Computed values

zinc-blende GeSi (F-43m), Cu on Ge's site, ordered model, charge -1, no free-carrier scattering, 1e20 defects/cm³; HSE06 (partly with r2SCAN force constants) + T-matrix and Boltzmann transport (remark: the same calculation in r2SCAN missed its lab check on dopants that give free carriers; rough, as its electronic state depends on the k-points; the real, disordered material conducts heat much less well; the force constants are rough); lattice thermal conductivity at 300 K with a boundary scattering length of 20 nm 7.31 W m⁻¹ K⁻¹; lattice thermal conductivity at 300 K with a boundary scattering length of 100 nm 13.4 W m⁻¹ K⁻¹; lattice thermal conductivity at 300 K with a boundary scattering length of 1000 nm 19.1 W m⁻¹ K⁻¹
(101) surface of α-cristobalite SiO2 with a single-silanol density of 4.9 nm⁻², C atom (in C9H23HfN3; bonded to 3 H and N; C-N 1.46 Å) of the adsorbed product of the step O-Hf(NEtMe)3* + H → O-Hf(NEtMe)2(NMeCHMe)* + H2 (earlier: Hf(NEtMe)4 binds at O-H and loses NEtMe as HNEtMe), at a coverage of 0.61/nm²; r2SCAN ΔSCF on r2SCAN+rVV10 geometries (remark: its lab check passed, but had no case like this; the product may have lower forms); BE(C 1s) relative to E_vac of the surface prior to adsorption (single-line experimental calibration) 291.19 eV
oxidative attack of H2O2 on the Si–Ge bond of the SiH2(OH)–GeH3 cluster model of SiGe in water, 3 extra explicit H2O, [etchant] = 1 M, multistep oxidation pathway; ωB97M-V/SMD//B3LYP-D4 (remark: this method missed its lab check; ωB97M-V's barriers for Ge and SiGe are far above those from measured etch rates); Gibbs free energy barrier at 25 °C (largest rise from the reactants or any preceding minimum) 89.5 kJ mol⁻¹; base-10 logarithm of the per-bond Eyring rate in s⁻¹ at 25 °C and an etchant concentration of 1 mol L⁻¹ -2.9; log10 k_Eyring (second order, per bond, k in L mol⁻¹ s⁻¹, dilute limit, 25 °C) -2.9
V_O near the Al2SiO5/GaN(0001) interface, 5.0 Å into the amorphous Al2SiO5 from interface 1, the Ga face, (0001), of GaN against Al2SiO5, total charge +1, reaction: H in the O vacancy → the vacancy + H on a nearby anion; r2SCAN + harmonic transition-state theory (remark: one path at one site in one model; the products have a lower arrangement; only H's modes are counted, with one too many at the saddle; no tunnelling; not checked against measurements); KIE (k_H/k_D) of the reverse reaction at 125 °C 1.3; KIE (k_H/k_D) of the reverse reaction at 400 °C 1.2
monoclinic (P21/c) HfO2 with Gd on 12.5% of the cation sites and Nb on 12.5% of the cation sites, stress-free, one quasi-random Hf24Gd4Nb4O64 cell; r²SCAN (remark: not checked against measurements); smallest of the three pseudocubic lattice parameters 5.143 Å; intermediate pseudocubic lattice constant 5.221 Å; long-axis lattice parameter of the pseudocubic cell 5.322 Å
clean (110) surface of tungsten, reaction Ta(NMe2)5 → Ta(NMe2)4* + NMe2* (Ta(NMe2)5 = pentakis(dimethylamido)tantalum) at a full inhibitor layer of bis(dimethylamino)dimethylsilane (bound by SiMe2(NMe2)2 → SiC4H12N* + C2H6N*; 1.3 per nm²), less one molecule per cell,, supercell area 1.48 nm², p_gas = 10 Pa; transition-state theory on rev-vdW-DF2//r2SCAN+rVV10 (remark: not checked against measurements; its electronic state is in doubt; with estimated vibrations); Arrhenius activation energy E_a with the adsorbed state as initial state, T = 250 °C 0.98 eV; log10 k_fwd (k_fwd in s⁻¹, adsorbed reactant) at 250 °C 0.2
Σ13 (320)[001] symmetric tilt grain boundary in L12 Al3Sc; GGA-PBEsol (remark: not checked against measurements; a lower structure may exist; the cut leaves faces that lie above the crystal's plain ones); work of separation, W_sep 2.71 J m⁻²
ceria (cerium dioxide), F_O; HSE (remark: this method missed its lab check on levels); emission FWHM at 300 K for hole capture in charge state 0 0.56 eV
Os3Sn7 (Im-3m), crystal structure from r2SCAN; LAK + Boltzmann transport with a constant mean free path (remark: not checked against measurements); Δρ_⊥/ρ_0 (orbital, averaged over three axes, Bλ = 100 T·nm) 5.3 %; Δρ_⊥/ρ_0 (orbital, averaged over three axes, Bλ = 1000 T·nm) 130 %; longitudinal Lorentz-force magnetoresistance Δρ/ρ_0 (three-axis mean, B × mean free path = 100 T nm) 3.5 %; longitudinal Lorentz-force magnetoresistance Δρ/ρ_0 (three-axis mean, B × mean free path = 1000 T nm) 52 %
TiO2:Hf (rutile, 6 Hf_Ti in 8 f.u.), one special quasirandom structure, stress-free, monoclinic Cm, axes of the ideal rutile cell ordered a ≤ b; PBEsol on r2SCAN+rVV10 geometries (remark: not checked against measurements); avg. O Born effective charge (BEC, aa component) -2.73 e; mean Born charge of oxygen in the b direction -2.73 e; mean O Born charge Z* parallel to the c axis -3.25 e
gas-phase DEA reaction SbHBr + e⁻ → SbH + Br⁻; ωB97M-V//ωB97X-D3(BJ) (remark: not checked against measurements); thermochemical onset at 0 K -0.66 eV
monoclinic hafnia, Co_i, charge +2, spin 1/2, about Ci symmetry, nucleus: Hf with 7 O at 2.02 to 2.27 Å, 4.69 Å from the atom with the most spin, mean of 2 alike; r2SCAN on HSE06 geometries (remark: hardly checked against measurements for such a metal; the isotropic part lacks core polarization); ¹⁷⁷Hf Fermi contact hyperfine interaction 3.12 MHz; ¹⁷⁷Hf anisotropic hyperfine parameter b (A∥ = a + 2b) 0.52 MHz
ZrO2, tetragonal, S.G. P42/nmc, cation sites 3.12% Sr and 3.12% Mo, fully relaxed Zr30SrMoO64 supercell, one special quasi-random structure; r2SCAN+rVV10; mass density 6.027 g cm⁻³; effective polar optical phonon frequency 228 cm-1
rutile TiO2 (P42/mnm), interstitial Pd; r2SCAN with HSE06 band edges (remark: a lower state may be missing; less sure for a partly filled d or f shell; a charge may not be stable; the host's gap is unsure); transition level (4+/3+) above E_v 1.79 eV; transition level (4+/3+) below E_c 1.59 eV; triple donor level (3+/2+) above E_v 1.97 eV; triple donor level (3+/2+) below E_c 1.41 eV
gas-phase reaction Sc(acac)3 → Sc(acac)2(CH3) + CH3C(O)CHCO, acac: acetylacetonate; r2SCAN+rVV10//ωB97M-V (remark: the same calculation in ωB97M-V missed its lab check on main-group barriers; the saddle lies below the separated products; a bond opens before this saddle, over an unknown barrier); ΔH‡_298 (single step) 296.8 kJ mol⁻¹
BSG (Si30B8O72, B:Si = 4:15), reaction Si-O + HF → Si-F + H-O of one molecule with one Si-O bond, at one 1.63 Å bond picked for a low product, with the attacked Si bonded to 4 O, and the leaving O to 1 B and 1 Si at an angle of 137° to the bond, before the molecule comes; r2SCAN+rVV10 (remark: the glass is a bond-switching model); net charge on the attacked Si by Bader partitioning 3.27 e; Bader charge on the leaving O atom -1.62 e